| formula | case | functional | remark | Arrhenius activation energy for molecular desorption (250 °C) [eV] | log10 of the molecular desorption rate constant in s⁻¹ at 150 °C | log10 of the molecular desorption rate constant in s⁻¹ at 250 °C | log10 of the molecular desorption rate constant in s⁻¹ at 350 °C |
|---|---|---|---|---|---|---|---|
| a-Al2O3 (7.2 OH/nm²) | bis(cyclopentadienyl)dihydridomolybdenum adsorbed on a full inhibitor layer of (dimethylamino)trimethylsilane (bound by SiMe3(NMe2) + H* → SiC3H9* + C2H7N; 2.7 per nm²), less one molecule per cell,, in-plane cell area 1.11 nm² | transition-state theory on optB88-vdW//r²SCAN+rVV10 | not checked against measurements; one patch of a glass that a learned potential made; the slab has a lower form; with estimated vibrations | 0.97 | 5.5 | 7.7 | 9.2 |
| bare Mo(110) | bis(ethylbenzene)molybdenum adsorbed on a full inhibitor layer of trimethoxy(propyl)silane (bound by Si(nPr)(OMe)3 → SiC5H13O2* + CH2O* + ½ H2; 2.0 per nm²), 1.54 nm² cell | transition-state theory on optB88-vdW//r²SCAN+rVV10 | not checked against measurements; with estimated vibrations | 0.98 | 6.7 | 9.0 | 10.5 |